{"formula": "ZnLaSbO", "sg": "P4/nmm", "xc": "hybrid DFT (HSE06)", "V/N [A^3/atom]": 21.5}